{"formula": "tetragonal In(110)/orthorhombic PbBr2(100) stack", "xc": "r2SCAN+rVV10", "shortest distance across [Å]": 2.96, "interface dipole [eV]": -1.04}
{"formula": "cubic TiTc(100)/cubic GeTe(100) stack", "xc": "r2SCAN+rVV10", "shortest distance across [Å]": 2.49, "interface dipole [eV]": 0.577}